Calculated properties

formula; space group; functional; remark; E_rel (reference: Pmm2 ordering, 38% unlike pairs) [meV/atom]
As8 Ga3 In5; Pm, #6; revPBE0; doubtful: it includes the strain energy of another functional's geometry; 4.399